Computed values

ωB97X-D3(BJ) predicts that the gas-phase conversion of Hf(N(CH3)2)4 to Hf(N(CH3)2)3(SiHCl2) by SiH2Cl2 with elimination of HN(CH3)2 has a transition-state entropy at 298 K and 1 bar (relative to the separated reactants, singlet path, step 2 of 2) of -208.1 J/(mol K) and a zero-point contribution to the transition-state enthalpy (relative to the separated reactants, singlet path, step 2 of 2) of 20.3 kJ/mol.

ωB97X-D3(BJ) gives the ligand redistribution InCl3(g) + BBr3(g) → InBrCl2(g) + BBr2Cl(g) a transition-state entropy at 298 K and 1 bar (relative to the separated reactants, singlet path, step 1 of 2) of -163.4 J/(mol K) and a zero-point contribution to the transition-state enthalpy (relative to the separated reactants, singlet path, step 1 of 2) of 0.6 kJ/mol.

ωB97X-D3(BJ) gives the gas-phase ligand exchange Pt(CH2CHCH2)2 + SiCl(CH3)3 → Pt(CH2CHCH2)Cl + Si(CH2CHCH2)(CH3)3 a transition-state entropy at 298 K and 1 bar (relative to the separated reactants, singlet path, step 2 of 2) of -178.8 J/(mol K) and a zero-point contribution to the transition-state enthalpy (relative to the separated reactants, singlet path, step 2 of 2) of 5.6 kJ/mol.